DFT results

crystal & system & functional & remark & result \\
\hline
PF2 adsorbed on Mo/N-terminated β-Mo2N(001) & - & r2SCAN+rVV10//rev-vdW-DF2 & the same calculation in rev-vdW-DF2 missed its lab check; some starts fell apart, so it may be short-lived & formation energy (against HF(g), PH3(g) and H2(g)) -2.68 eV \\
SiHOH/Mo(111) & - & RPBE//rev-vdW-DF2 & the same calculation in rev-vdW-DF2 missed its lab check & formation energy (against H2O(g), SiH4(g) and H2(g)) -2.29 eV \\
SiH2Br/Mo3Si(110) (Si-terminated) & - & rev-vdW-DF2 & this method missed its lab check & formation energy (against SiH4(g), HBr(g) and H2(g)) -2.06 eV \\
near-interface V_O at the cation-terminated In0.5Ga0.5As(001)/Al2O3 interface & 0.0 Å into the amorphous Al2O3 from interface 2, the lower cation-terminated (001) face of In0.5Ga0.5As against Al2O3, at a site bonded to 1 Al + 1 Ga + 1 In, Fermi level at the VBM of In0.5Ga0.5As, against O2 molecules & r2SCAN & one site in one model; not converged with the cell's size; not checked against measurements & formation energy (charge 0) 3.33 eV \\
a-InGaZnO (In:Ga:Zn = 2:1:2) with one O atom replaced by N & average over sites, Fermi energy at the conduction band bottom, with respect to ½N2 and ½O2 & HISS & a learned potential made the glass; not checked against measurements, and a related check on crystals missed; a single hole may be bound too weakly & formation energy (charge 0) 4.84 eV \\
an O vacancy near the interface of SiO2 on 4H-SiC(11-20) & 1.7 Å into the amorphous SiO2 from interface 2, at a site bonded to 2 Si, Fermi level at the VBM of 4H-SiC, against O2 molecules & HSE06 & one site in one model; not checked against measurements & formation energy (charge 0) 5.52 eV; formation energy (charge -1) 8.98 eV \\
Al(CH3)(ads) on Al3Sc(111) with Al/Sc termination & - & rev-vdW-DF2 & this method missed its lab check & formation energy (against Al(s), CH4(g) and H2(g)) 0.07 eV \\
cyclic CH2CH2CHCHCH2CHCHCH adsorbed on the Rh(111) surface & - & rev-vdW-DF2 & this method missed its lab check & formation energy (against CH4(g) and H2(g)) 6.02 eV \\
interstitial F in amorphous In-Zn-O with an In/Zn atomic ratio of 1/5 & site of a threefold-coordinated fluoride anion at charge -1, F–Zn distances of 1.95, 2.04 and 2.10 Å, Fermi energy at the conduction band edge, with respect to ½F2 & HISS & a learned potential made the glass; not checked against measurements; one site in one model & formation energy (charge -1) -3.26 eV \\
adsorbate cyclo[C(CH2CH3)CH2CH2CH2CH2] on a NiSi(111) slab with Ni and Si both in the terminating layer & - & RPBE//rev-vdW-DF2 & the same calculation in rev-vdW-DF2 missed its lab check & formation energy (against CH4(g) and H2(g)) 6.27 eV \\
adsorbed CH3NC on Si–Ti-terminated C54-TiSi2(131) (lattice constants ordered a < b < c) & - & r2SCAN+rVV10//rev-vdW-DF2 & the same calculation in rev-vdW-DF2 missed its lab check & formation energy (against CH4(g), NH3(g) and H2(g)) 2.31 eV \\
molecular N2 at an interstitial site in a-InGaZnO4 with a reduced density of 4.75 g/cm³ & at a site next to a void, relaxing in charge state 0 to molecular N2 with one N not bonded to any metal and the other bonded to Zn at 2.39 Å, Fermi level at the CBM, relative to N2 gas & HSE06 (relaxed in HSE06) & a learned potential made the glass; not checked against measurements; without dispersion; one site in one model & formation energy (charge 0) -0.13 eV \\
CCHCH(O)CHCCC/Ru(10-11) & - & rev-vdW-DF2 & this method missed its lab check & formation energy (against CH4(g), H2O(g) and H2(g)) 6.80 eV \\
OH adsorbate on the Co/Si-terminated CoSi(100) slab with a pre-existing Si adlayer of 15.4 atoms nm⁻² & surface cell area 1.17 nm² & r2SCAN+rVV10//rev-vdW-DF2 & the same calculation in rev-vdW-DF2 missed its lab check on clean surfaces; the surface itself rearranges; the slab's lower magnetic state isn't used & formation energy (against H2O(g) and H2(g)) -1.27 eV \\
SiHN(CH3)2 on CsCl-type RuSi(110) terminated by both Ru and Si & - & optB88-vdW//rev-vdW-DF2 & the same calculation in rev-vdW-DF2 missed its lab check & formation energy (against CH4(g), NH3(g), SiH4(g) and H2(g)) 0.07 eV \\
CCCC(CF2)O adsorbed on Al-terminated θ-CuAl2(001) & - & optB88-vdW//rev-vdW-DF2 & the same calculation in rev-vdW-DF2 missed its lab check & formation energy (against CH4(g), H2O(g), HF(g) and H2(g)) 7.75 eV \\
CCHCHCCHO/Ir(111) & - & RPBE//rev-vdW-DF2 & the same calculation in rev-vdW-DF2 missed its lab check & formation energy (against CH4(g), H2O(g) and H2(g)) 7.34 eV \\
a-InGaZnO (In:Ga:Zn = 3:1:1) with one O atom replaced by N & O site with original O–In bond lengths of 2.12, 2.24, 2.34 and 2.37 Å, E_F at the CBM, referenced to ½N2 and ½O2 & HSE06 & a learned potential made the glass; not checked against measurements, and a related check on crystals missed; one site in one model & formation energy (charge -1) 4.10 eV \\
CH3C(CH2)N adsorbed on Si-terminated CoSi2(111) & - & RPBE//rev-vdW-DF2 & the same calculation in rev-vdW-DF2 missed its lab check & formation energy (against CH4(g), NH3(g) and H2(g)) 3.43 eV \\
substitutional fluorine impurity (F_O) in an amorphous oxide of In and Zn in the atomic ratio 5:1 & at an O site with original In–O bond lengths of 2.10, 2.11 and 2.15 Å, E_F at the CBM, referenced to ½F2 and ½O2 & r2SCAN & a learned potential made the glass; not checked against measurements; one site in one model; may include the glass's own relaxation; the ion has left its site, so it's more like an interstitial near a neutral vacancy; in a larger cell the conduction band may take its electrons & formation energy (charge -1) 1.13 eV \\
cyclo[CCCHCHCH] adsorbed on Sc/Si-terminated ScSi(010) (axes c < a < b) & - & r2SCAN+rVV10//rev-vdW-DF2 & the same calculation in rev-vdW-DF2 missed its lab check & formation energy (against CH4(g) and H2(g)) 6.02 eV \\
CH2C(CH)OH/Cu(111) & - & r2SCAN+rVV10//rev-vdW-DF2 & the same calculation in rev-vdW-DF2 missed its lab check & formation energy (against CH4(g), H2O(g) and H2(g)) 4.31 eV \\
AlHCl adsorbed on Al/Ir-terminated IrAl(110) & - & rev-vdW-DF2 & this method missed its lab check; a bond is so stretched that an adsorbate may be little more than its pieces & formation energy (against Al(s) and HCl(g)) -3.42 eV \\
F on O's site in amorphous In-Ga-Zn oxide (In:Ga:Zn = 3:2:1) & at an O site originally bonded to Ga at 1.85 Å, Ga at 1.88 Å, In at 2.20 Å, Fermi level at the conduction band minimum, against ½F2 and ½O2 & DD-PBE0 & a learned potential made the glass; not checked against measurements; one site in one model & formation energy (charge +1) -0.38 eV; formation energy (charge -1) 1.15 eV \\
O2 interstitial in amorphous In-Zn oxide with a cation ratio of In:Zn = 2:1 & void-adjacent site where it sits as triplet O2 in charge state 0, neither O bonded to a metal, E_F at the CBM, relative to O2 gas & HISS & a learned potential made the glass; not checked against measurements, and a related check on crystals missed; without dispersion; one site in one model & formation energy (charge 0) 1.53 eV; formation energy (charge -1) 0.14 eV; formation energy (charge -2) -0.47 eV \\
substitutional nitrogen impurity (N_O) in an amorphous oxide of In and Zn in the atomic ratio 1:2 & O site with nearest neighbors before doping at 1.92, 1.99, 2.06 Å (Zn) and 2.28 Å (In), E_C − E_F = 0, energies referred to ½N2 and ½O2 & HSE06 & a learned potential made the glass; not checked against measurements, and a related check on crystals missed; a single hole may be bound too weakly; one site in one model & formation energy (charge 0) 4.34 eV \\
NiH(tmeda)Cl adsorbed on Ni(111) & tmeda: tetramethylethylenediamine & RPBE//rev-vdW-DF2 & the same calculation in rev-vdW-DF2 missed its lab check; some starts fell apart, so it may be short-lived & formation energy (against Ni(s), CH4(g), NH3(g), HCl(g) and H2(g)) 6.19 eV \\
Ir(cyclo[CCHCHCHCH])(CO)2 adsorbed on Si-terminated IrSi(011) (axes b < a < c) & - & rev-vdW-DF2 & this method missed its lab check & formation energy (against Ir(s), CH4(g), H2O(g) and H2(g)) 7.96 eV \\
Cl on O's site in amorphous In-Ga-Zn oxide (In:Ga:Zn = 2:1:1) & at an O site originally bonded to Ga at 1.83 Å, Ga at 1.84 Å, Zn at 2.03 Å, Fermi level at the conduction band minimum, against ½Cl2 and ½O2 & r2SCAN & a learned potential made the glass; not checked against measurements; one site in one model & formation energy (charge +1) 1.86 eV; formation energy (charge -1) 3.78 eV \\
O2 interstitial in amorphous In-Ga oxide with a cation ratio of In:Ga = 1:1 & void-adjacent site where it sits as triplet O2 in charge state 0, neither O bonded to a metal, E_F at the CBM, relative to O2 gas & DD-PBE0 & a learned potential made the glass; not checked against measurements, and a related check on crystals missed; without dispersion; one site in one model & formation energy (charge 0) 0.96 eV; formation energy (charge -1) 0.16 eV; formation energy (charge -2) -0.01 eV \\
a-InGaZnO (In:Ga:Zn = 3:1:2) with one O atom replaced by F & at an O site originally bonded to Zn at 1.94 Å, Ga at 1.95 Å, Zn at 2.06 Å, In at 2.24 Å, Fermi level at the conduction band minimum, against ½F2 and ½O2 & DD-PBE0 & a learned potential made the glass; not checked against measurements; one site in one model; may include the glass's own relaxation & formation energy (charge +1) -0.27 eV \\
V_S near the interface of amorphous HfO2 deposited on monolayer MoS2 & 1.5 Å into the monolayer MoS2 from interface 2, at a site bonded to 3 Mo, Fermi level at the VBM of monolayer MoS2, against orthorhombic S8 & HISS & one site in one model; a broken-symmetry spin state; not checked against measurements & formation energy (charge -1) 4.36 eV \\